Crystal; Space group; Theory; Result
CoNi2Zn; P4/mmm; r2SCAN; "logarithmic derivative of the magnetic moment with respect to volume 0.67; bulk modulus 185 GPa"
FrIrCl6; R-3m; r2SCAN+rVV10; "Ir 5d projected DOS at the Fermi level (states/eV per Ir atom) 2.05; Cl 3p projected DOS at the Fermi level (states/eV per Cl atom) 0.35"
ErGa3; Pm-3m; r2SCAN; "shear modulus 40.9 GPa; Young's modulus (Y) 104 GPa; Poisson's ratio 0.27; ρ_calc 8.41 g/cm^3; bulk modulus 76.6 GPa; universal anisotropy factor A_U 0.00"
CrV16O41; Pmm2; r2SCAN+U+rVV10; "chromium 3d occupation number per atom 3.9; centre of gravity of the occupied Cr 3d states with respect to the top of the valence band -5.02 eV; vanadium 3d occupation number per atom 2.9; centre of gravity of the occupied V 3d states with respect to the top of the valence band -5.00 eV; oxygen 2p occupation number per atom 4.7; centre of gravity of the occupied O 2p states with respect to the top of the valence band -4.33 eV"
SrMg2Ga; Cmcm; r2SCAN; "imaginary part of the dielectric constant due to interband transitions at 0.5 eV 28; imaginary part of the dielectric constant due to interband transitions at 0.75 eV 17; imaginary part of the dielectric constant due to interband transitions at 1 eV 16; imaginary part of the dielectric constant due to interband transitions at 1.25 eV 28; imaginary part of the dielectric constant due to interband transitions at 1.5 eV 32; imaginary part of the dielectric constant due to interband transitions at 2 eV 31"
Fr2ReBr6; Fm-3m; r2SCAN+rVV10; formation energy -1.25 eV atom⁻¹
Cd2Cr3O8; P-1; r2SCAN+U; "electron effective mass at 13° from [1−10] 3.4 m₀; conduction-band effective mass at 17° from the c axis 5.2 m₀; electron effective mass at 17° from [111] 6.0 m₀"
Rb2Bi2(SeO3)3F2; Cm; r2SCAN shifted to the HSE06 gap+SOC; "static refractive index n(0) 1.93; high-frequency dielectric constant ε_∞ 3.74; index of refraction n for 589 nm light 1.99; long-wavelength birefringence 0.093; Δn(589 nm) 0.104; Abbe's number 22"
Ti3Mn3Ge2Si; P-62m; r2SCAN; "electric field gradient V_zz at Ti -1.46 ×10²¹ V/m²; EFG asymmetry parameter η at the Ti site 0.43; Ti NQCC (absolute value) 8.74 MHz; highest nuclear quadrupole resonance frequency of titanium 1.84 MHz; electric field gradient V_zz at Mn 1.39 ×10²¹ V/m²; EFG asymmetry parameter η at the Mn site 0.44"
CaCuAuGa2; I-4m2; r2SCAN; D(E_F) with spin-orbit interaction 0.42 per eV per atom
C13H32Br2N2O2; P1; r2SCAN+rVV10; volume 8.6 Å3/atom
BaYb2Mo4O16; C2/c; r2SCAN; "average net Bader charge per Ba atom 1.73 e; average net Bader charge per Yb atom 2.26 e; average net Bader charge per Mo atom 2.75 e; average net Bader charge per O atom -1.08 e"
Na3Y3PuSe8; R-3m; r2SCAN+rVV10; "energy above hull (E_hull) 39 meV per atom; cohesive energy 4.67 eV atom⁻¹; ρ_calc 5.01 g/cm^3; E_form (SOC) -1.893 eV atom⁻¹"
K2PaIr3O12; C2; r2SCAN; D(E_F) with spin-orbit interaction 0.32 per eV per atom
CsK2Mo3F12; R-3m; r2SCAN+U; "closest Mo–F contact distance 2.02 Å; closest K–F contact distance 2.54 Å; closest Cs–F contact distance 2.96 Å"
Tl3AgAu2Cl9; P-3m1; r2SCAN+rVV10; calculated SOC-corrected band gap 0.00 eV